Crystal; Space group; Case; Theory; Remark; Result; expt.
In4SSeTe2; R3m, No. 160; -; HSE06+D3(BJ); -; "computed maximum gap around the Fermi energy 0.882 eV; computed HOMO-LUMO energy gap ΔE_HL 0.882 eV"; -
Ni6PtSn; P-6m2, No. 187; -; v2-sregTM; -; "density of states within about 0.4 eV of the Fermi energy 1.296 states/eV per atom; spin polarization near the Fermi level -36.46 %; largest local spin magnetic moment μ_spin 0.354 μ_B"; -
half-Heusler AsIrZr(110) surface; -; 17.2 Å thin film; HSE06; -; computed band gap E_g 0.4 eV; -
PtTe4Ti; P-3m1, No. 164; neutral Ti vacancy (V_Ti), calculated in a cell of 24 atoms; optB88-vdW; -; density of states within about 0.4 eV of the Fermi energy 0.439 states/eV per atom; -
Li2BrI; Cm; (010) surface, 4.3 Å film; LDA; -; IP 7.0 eV; -
CaLi2Te4Th; P2/m, No. 10; neutral Li vacancy (V_Li) (site 2 of 2), calculated in a cell of 32 atoms; r2SCAN; -; "average nearest-neighbor outward relaxation at the defect site 0.031 Å; maximum host-atom displacement Δr_max 0.057 Å"; -
Co2Al5; P63/mmc; Fe substituting for Co (6-fold site), 1 in 8; HSE06; -; substitutional energy 1.7 eV; -
barium hexaboride; Pm-3m, No. 221; neutral Ba vacancy (V_Ba), calculated in a cell of 28 atoms; PBEsol; -; "average nearest-neighbor outward relaxation at the defect site -0.013 Å; maximum host-atom displacement Δr_max 0.016 Å"; -
ScNiSn; Pnma; -; LDA; doubtful: it includes the strain energy of another functional's geometry; E_form -0.7 eV atom⁻¹; -
cadmium bromide; P63mc, No. 186; 2D slab, N = 2 layers; HSE06+D3; -; computed band gap E_g 4.3 eV; bulk CdBr2 (R-3m): band gap = 4.5 eV
GaIn2PSb2; P3m1, No. 156; -; MACE-MPA-0 (machine-learned potential); without LO-TO splitting; highest phonon wavenumber at q = 0 (without LO–TO splitting) 289 cm^-1; -
Cd2NbO7Ta; Cm, No. 8; -; PBEsol; -; E_form -2.2 eV atom⁻¹; -